When NbMo3 [P4/mmm] is calculated with BLYP, the DOS within ~0.2 eV of EF is 0.541 states/eV per atom and the average electron speed at the Fermi level is 6.987 10⁵ m/s. We ran PBEsol on ZrTi2NiSi4 [Pm] and found that its DOS within ~0.2 eV of EF is 0.579 states/eV per atom. We ran PW91 on HfV2Si3 [Cmmm] (on the lattice of HfTi2Si3) and found that its DOS within ~0.2 eV of EF is 0.790 states/eV per atom. We ran PBEsol on rocksalt indium nitride [Fm-3m] (+1.6% uniaxial strain along [001]) (remark: doubtful) and found that its DOS within ~0.2 eV of EF is 0.026 states/eV per atom. When ZnSiN2 [P-6m2] is calculated with PBE+D4, the DOS within ~0.2 eV of EF is 0.272 states/eV per atom and the average electron speed at the Fermi level is 5.127 10⁵ m/s. When WSiC2 [P63mc] is calculated with PBE, the DOS within ~0.2 eV of EF is 0.461 states/eV per atom. We ran PBEsol on Pt2SbAs [P-6m2] (+1% biaxial strain in the (0001) plane) (remark: doubtful: the average over energy may be far from the value at the Fermi level itself, and can even change the other way) and found that its DOS within ~0.2 eV of EF is 0.468 states/eV per atom. When GeSiCSn [Pmn21] is calculated with PBEsol, the DOS within ~0.2 eV of EF is 0.286 states/eV per atom. When TiPtPd2Si4 [Pm] (-1% uniaxial strain along [010]) is calculated with PBEsol, the DOS within ~0.2 eV of EF is 0.555 states/eV per atom, the strain energy per atom is 0.346 meV per atom and the σ (uniaxial, tension positive) is -0.726 GPa. We ran LDA on BaPd2P2 [P4/mmm] (at 2 GPa) and found that its DOS within ~0.2 eV of EF is 0.344 states/eV per atom. We ran PW91 on Heusler Ni2VSn [Fm-3m] and found that its DOS within ~0.2 eV of EF is 1.181 states/eV per atom, its average electron speed at the Fermi level is 2.022 10⁵ m/s, its spin polarisation of the electronic states near the Fermi level is 48.78 % and its largest atomic spin magnetic moment is 0.741 Bohr magnetons. We ran r2SCAN on CoPtNiAl3 [Amm2] and found that its DOS within ~0.2 eV of EF is 0.233 states/eV per atom, its spin polarisation of the electronic states near the Fermi level is 9.03 % and its largest atomic spin magnetic moment is 1.247 Bohr magnetons.